Q: What does HSE06 hybrid DFT give for ordered Ba2SiTe3.5S0.5 in Pm, monoclinic (remark: doubtful: it includes the strain energy of another functional's geometry)?
A: The energy of mixing from Ba2SiS4 and Ba2SiTe4 in the Ama2 structure is -18.50 meV/atom.